| crystal | case | method | remark | ⁶⁷Zn quadrupole coupling C_Q (eQV_zz/h) [MHz] | EFG tensor asymmetry |
|---|---|---|---|---|---|
| melt-quenched amorphous InGaZnO4 (quench rate 3 K/ps) | Zn atom (bonded to 5 O; 3.76 Å from the defect) at an O vacancy holding one H (charge -1; as H on metal; the missing O was bonded to 2 Ga and 2 Zn; nearest metals Zn at 1.3 Å, Zn at 1.6 Å, Ga at 2.3 Å, In at 2.8 Å and Ga at 3.2 Å) | r²SCAN | such values missed their lab check; a learned potential made the glass; it may ionize in a larger cell; metals trap two of the electrons, and in HSE06 such forms are almost never as stable as charge +1 | 12.7 | 0.53 |